Computed values

With DFT (PBE), we obtain for the (11-20) surface of GeSi2C2Sn (P3m1) (5.3 Å film) an average nearest-neighbor distance ⟨dNN⟩ of 1.984 Å, an extent of the slab's atomic coordinates along the surface normal of 4.901 Å and a shortest interatomic distance of 1.665 Å.